{"formula": "ordered CsSnBr1.25Cl1.75", "sg": "Pm, monoclinic", "xc": "r²SCAN", "remark": "doubtful: the cell and its end members may not have kept one structure", "E_mix (ref. CsSnBr3 and CsSnCl3, both Pnma) [meV atom⁻¹]": 4.947}
{"formula": "ordered CsSnBr2.5Cl0.5", "sg": "Pmc2_1, orthorhombic", "xc": "HSE06", "remark": "doubtful: the cell and its end members may not have kept one structure", "E_mix (ref. CsSnBr3 and CsSnCl3, both Pnma) [meV atom⁻¹]": 4.660}